Calculated properties

[HSE06] Au4 Mn1 Y1, (110) slab, about 8 Å thick, with Ag for the outermost Au: calculated band gap E_g = 0.00 eV
[rVV10] Ag2 Mg1 Se4 Sn1 [I-42m, tetragonal], Pb_{Ag} defect, 1 in 10 (remark: doubtful: it includes the strain energy of another functional's geometry): substitutional energy = 0.07 eV
[HISS] Al5 Rh1 Ru4 [P4/m, tetragonal], (110) surface, 9.4 Å film (remark: doubtful: it includes the strain energy of another functional's geometry): γ_surf = 2.97 J/m^2
[HSEsol] Ba2GeO4 [I4/mmm], (001) surface, 19.4 Å film: ionization potential (IP) = 3.90 eV
[evGW0@r2SCAN] Al1 B5 N6 [P-62m, hexagonal]: calculated band gap E_g = 5.82 eV
[AM05] PdNiSn2 [P-3m1], (10-10) surface, 3.5 Å film (remark: doubtful): vacuum work function = 4.21 eV
[r²SCAN] Ca1 Ga2 La2 Ni4 [C2/m, monoclinic]: electronic density of states near the Fermi level (within about 0.4 eV) = 0.611 states/eV per atom
[PBEsol+DMFT] FeIr3 [Pm-3m], Pb substituting for Fe, 1 in 8: maximum long-time d-shell magnetic moment in the paramagnetic phase = 1.231 μ_B, largest instantaneous d-electron local moment = 2.161 μ_B
[r2SCAN+D3(BJ)] Pt2 S10 Sn3 [C2/m, monoclinic]: calculated widest gap in the density of states around E_F = 1.562 eV, calculated energy gap between occupied and unoccupied states = 1.562 eV
[HSE06] Ti2Pd2InSb [Fdd2], neutral Ti-on-Pd antisite, 24-atom cell (remark: doubtful: the moment doesn't fit the electron count, so bands are partly filled on this k-mesh): calculated energy gap between occupied and unoccupied states = 0.000 eV, net μ_spin per cell = 4.75 μ_B, largest local magnetic moment (spin contribution) = 1.369 μ_B
[r²SCAN] copper molybdate-III, Ru_{Mo} defect, 1 in 4 (remark: not the ground state; doubtful): calculated widest gap in the density of states around E_F = 0.583 eV, calculated energy gap between occupied and unoccupied states = 0.257 eV
[WC] ordered Ga0.8Al0.2Sb [I-4, tetragonal]: directional harmonic mean hole mass ⟨1/m_h*⟩⁻¹ = 0.054 m0
[r2SCAN-L] Nb1 Ni1 Si2 Zr1 [C2/m, monoclinic], (100) surface, 8.7 Å film: vacuum work function = 3.80 eV
[r²SCAN] ordered Mg0.5Cd0.5Se0.25Te0.75 [R3m, rhombohedral], cadmium-site vanadium (next to 4 Te), 1 in 8 (remark: doubtful: the run may have ended in a false, metastable or unconverged electronic or spin state): net μ_spin per cell = 2.926 μ_B, largest local magnetic moment (spin contribution) = 2.638 μ_B
[rev-vdW-DF2] Al3 Pd5 [Pbam, orthorhombic], Cd_{Pd} defect (next to 6 Al and 7 Pd), 1 in 20: electronic density of states near the Fermi level (within about 0.4 eV) = 0.349 states/eV per atom
[PBEsol] Ba1 F1 La1 S2 [P4/nmm, tetragonal], (100) surface, 8.3 Å film: EA = 3.68 eV